Simulation summary

compound & space group & case & functional & remark & result \\
\hline
tetragonal tantalum antimonide (Ta$_5$Sb$_4$) & I4/m & (001) face, 5.3 Å film & HSE06 & - & density of states within about 0.2 eV of the Fermi level 0.541 states/eV per atom \\
Heusler TiCo$_2$Al & - & - & r2SCAN & doubtful: the average over energy may be far from the value at the Fermi level itself, and can even change the other way & spin polarisation near the Fermi level 85.23 % \\
MnO$_2$ (manganese(IV) oxide) & - & (001) surface slab, about 10 Å thick, with Se for the outermost O & HSE06 & - & calculated band gap 0.00 eV \\
Mo4InGeC2 & P-6m2 & (11-20) surface, 7.8 Å film & HSE06 & doubtful: it includes the strain energy of another functional's geometry & surface energy 2.19 J/m2 \\
monoclinic intermetallic Ni$_7$PdAu$_6$Al$_2$ & C2 & - & PBEsol & - & volume 13.5 Å³/atom \\
monoclinic InGa$_5$TeSe$_3$S$_2$ & Cm & - & HSE06+D3(BJ) & - & calculated band gap 1.80 eV \\
hexagonal V$_4$GaSiN$_2$ & P$\bar{6}$m2 & - & r2SCAN & - & lattice constant a 2.901 Å; lattice constant c 12.39 Å \\
MgHg2Zn3Te6 & P3m1 & neutral Zn vacancy (site 3 of 3), 48-atom cell, from the pure elements & PET-MAD-S 1.6+D3(BJ) (machine-learned potential) & - & formation energy 2.22 eV \\
monoclinic CaAlSiN$_3$ (calcium aluminum silicon nitride) & P2$_1$ & (100) face, 9.8 Å film & N12-SX & doubtful: it includes the strain energy of another functional's geometry & surface energy 1.60 J/m2 \\
orthorhombic strontium lead fluoride (SrPb$_2$F$_6$) & Immm & - & PET-MAD-S 1.6 (machine-learned potential) & - & volume 17.0 Å³/atom \\
orthorhombic ordered Ta$_{1.5}$Nb$_{0.5}$Ru & Amm2 & - & r2SCAN & - & density 14.06 g/cm³; mean distance to the nearest neighbour 2.746 Å; lattice constant a 4.508 Å; lattice constant b 4.504 Å; lattice constant c 9.745 Å; mean distance from Ta to its 14 nearest neighbours 2.965 Å \\
PbO2 & I4/m & (110) surface, 15.9 Å film & PBEsol & - & surface energy 0.42 J/m2 \\
epsilon-indium(II) selenide & - & chromium on the selenium site (CrSe) (site 1 of 2), 1 in 16 & r2SCAN+rVV10 & - & lattice constant a 4.012 Å; lattice constant c 16.33 Å; mean distance from the doped site to its 3 nearest neighbours 2.834 Å; change in volume per atom -3.321 % \\
monoclinic ZrPt$_4$S$_5$Se$_5$ & Cm & 2D form, 2 layers & rVV10 & doubtful & electron affinity 5.21 eV \\
triclinic iridium rhodium sulfide (IrRh$_2$S$_8$) & P$\bar{1}$ & - & r2SCAN & - & density of states within about 0.4 eV of the Fermi level 0.357 states/eV per atom; energy of mixing from Ir3S8 and Rh3S8 in the R-3 structure 3.623 meV/atom \\
cubic yttrium scandium rhodium telluride (Y$_3$ScRh$_4$Te$_4$) & P$\bar{4}$3m & - & mBEEF & - & hole mass (harmonic mean over directions) 0.152 m_e; energy of mixing from ScRhTe and YRhTe in the F-43m structure 8.731 meV/atom \\